NbVRu3Si2 (R3m)
functional: DFT (r2SCAN)
remark: doubtful: the gap is so narrow that the bands may be crossed or inverted
theoretical VBM–CBM gap: 0.04 eV

C5H9NO6S (P-1), +1.5% uniaxial strain along [001]
functional: r2SCAN+D4
theoretical VBM–CBM gap: 3.48 eV

C5H13Cl3N2Cd (P21)
functional: DD-r2SCANH
theoretical VBM–CBM gap: 7.88 eV

MnCoPd2Cu8 (I4mm)
functional: DFT (r2SCAN)
theoretical VBM–CBM gap: 0.00 eV